| Crystal | Case | Theory | Remark | Thickness-extensional coupling factor squared, k_t² [%] |
|---|---|---|---|---|
| wurtzite-structure AlN containing 8.33 at.% magnesium and 8.33 at.% zirconium relative to total cations | (0001) film at -1% biaxial strain, one quasi-random Al40Mg4Zr4N48 cell | PBEsol | the same calculation in r2SCAN+rVV10 missed its lab check | 9.1 |
| wurtzite-structure GaN containing 8.33 at.% zinc and 8.33 at.% hafnium relative to total cations | (0001) film at -2% biaxial strain, one quasi-random Ga40Zn4Hf4N48 cell | PBEsol | not checked against measurements | 1.4 |
| wurtzite-structure GaN containing 16.7 at.% beryllium and 16.7 at.% titanium relative to total cations | stress-free, one quasi-random Ga32Be8Ti8N48 cell | r2SCAN | not checked against measurements | 3.0 |
| wurtzite GaN with Ca on 16.7% of the cation sites and Hf on 16.7% of the cation sites | (0001) film at +2% biaxial strain, one quasi-random Ga32Ca8Hf8N48 cell | r2SCAN | not checked against measurements | 11.3 |
| (Mg, Zr)-codoped wurtzite AlN (12.5% and 12.5% of cation sites, respectively) with the dopants ordered into continuous columns parallel to c | stress-free, Al36Mg6Zr6N48 cell | r2SCAN+rVV10 | this method missed its lab check | 11.2 |
| B-substituted wurtzite AlN (8.33% cation-site substitution) | (0001) film at +1% biaxial strain, one quasi-random Al44B4N48 cell | LDA | the same calculation in r2SCAN+rVV10 missed its lab check | 9.4 |
| wurtzite-structure AlN containing 8.33 at.% zinc and 8.33 at.% germanium relative to total cations | stress-free, one quasi-random Al40Zn4Ge4N48 cell | LDA | the same calculation in r2SCAN+rVV10 missed its lab check | 6.5 |
| wurtzite-structure GaN containing 16.7 at.% zinc and 16.7 at.% hafnium relative to total cations | stress-free, one quasi-random Ga32Zn8Hf8N48 cell | LDA | not checked against measurements | 8.2 |
| B-substituted wurtzite Al0.67Sc0.33N (16.7% cation-site substitution) | (0001) film at +3% biaxial strain, one quasi-random Al24Sc16B8N48 cell | r2SCAN | the same calculation in r2SCAN+rVV10 missed its lab check | 25.9 |
| wurtzite AlN with Y on 8.33% of the cation sites | (0001) film at 0% biaxial strain, one quasi-random Al44Y4N48 cell | LDA | the same calculation in r2SCAN+rVV10 missed its lab check | 10.5 |
| wurtzite-structure Al0.67Sc0.33N containing 2.08 at.% zinc and 2.08 at.% titanium relative to total cations | stress-free, one quasi-random Al30Sc16TiZnN48 cell | PBEsol | the same calculation in r2SCAN+rVV10 missed its lab check | 26.0 |
| B-substituted wurtzite AlN (16.7% cation-site substitution) | (0001) film at -3% biaxial strain, one quasi-random Al40B8N48 cell | r2SCAN+rVV10 | this method missed its lab check; linear only in small strains; functionals disagree widely | 0.4 |